## PtPd2NiSi4 (space group Pm)
r2SCAN results
N(E) within ~0.2 eV of E_F: 0.244 states/eV per atom

## Si2CGe (space group Cm), under +2.4% shear between [010] and [001]
PET-OMAD-S (machine-learned potential) results
ΔE vs. the undeformed cell: 2.343 meV atom⁻¹
τ_shear: 2.073 GPa